Computed values

DFT-HSE06 run on Sr4Bi3SbO14 (#12), constrained to the Ca4Bi3SbO14 lattice finished: calculated smallest valence-to-conduction band gap at the same k-point = 2.328 eV
r2SCAN+D3(BJ) run on FeWCl7 (P1) finished: net magnetization = 0.33 μB/atom
DFT-r2SCAN run on Mn3FeNi4 intermetallic (#139) (remark: doubtful: it includes the strain energy of another functional's geometry) finished: ΔHf = -0.19 eV/atom
HSE06+D3(BJ) run on zirconium titanium selenide (ZrTi2Se6) (#12), +1% equibiaxial strain in (001) (remark: doubtful) finished: calculated smallest valence-to-conduction band gap at the same k-point = 0.501 eV